First-principles data

compound  space group  system  theory  remark  energy relative to the state initialized with parallel spins [meV per Co atom]
Ti₂Ir₂CoCuAl₂  P4̄m2  uud state  HISS  doubtful  31.57
Ir2CoPt  P4mm  spins up-up-down-down  HSE  doubtful  14.32
Co₂Pt₂NiAl  C2/m  120° spiral spin structure  GGA-PBEsol  doubtful  140.8
Co₂Pt  Cmcm  UUDD spin arrangement  HSE  doubtful  142.2